[rev-vdW-DF2] CH3C(C)OH adsorbed on the Ir(100) surface: nearest surface Ir distance from adsorbate C = 2.17 angstrom, longest carbon-carbon bond length in the adsorbate = 1.48 angstrom, intra-adsorbate C–H bond length = 1.10 angstrom, intra-adsorbate C–O bond length = 1.31 angstrom, intra-adsorbate O–H bond length = 1.01 angstrom